First-principles data

Within transition-state theory on rev-vdW-DF2//r²SCAN+rVV10 (no better than guessing on published processes), the initial uptake of bis(ethylcyclopentadienyl)ruthenium after the inhibitor aniline (100 Pa; a layer with a one-molecule gap in each cell wherever it stays) on bare Ru(0001) versus methylated amorphous SiO2 (a model of SiOCH), with 2.8 Si-CH3 and 1.4 OH per nm² (precursor at 10 Pa) (remark: this method missed its lab check on sticking probabilities; first steps on ideal surfaces, not a film's selectivity; one patch of a glass that a learned potential made; the limits are for a further step that takes 1 s or no time; the slab may have a lower form; this approach missed its lab check on selectivity; uptake on Ru(0001) may be too high; uptake on SiOCH is rough) is found to have a lower limit of log10 of the uptake rate on Ru(0001) over that on SiOCH (150 °C) of 19.1 and a upper limit of log10 of the uptake rate on Ru(0001) over that on SiOCH (150 °C) of 22.0.